the reaction IrCl(CO)3(g) + Zn(C2H5)2(g) → Ir(s) + Zn(C2H5)Cl(g) + 1/2 C2H4(g) + 1/2 C2H6(g) + 3 CO(g) by RPBE//rev-vdW-DF2 (remark: this method missed its lab check, putting depositions too far uphill) → electronic reaction energy 1.03 eV, reaction free energy with each gas at 1 bar (200 °C) -1.08 eV, reaction free energy with each gas at 1 bar (300 °C) -1.49 eV, reaction free energy with each gas at 1 bar (400 °C) -1.88 eV